DFT results

TlCO3 (Cmcm) by GGA-PBEsol -> net magnetic moment μ 0.00 μ_B/atom
TiCoGa (P-62m) by r²SCAN -> theoretical energy gap 0.00 eV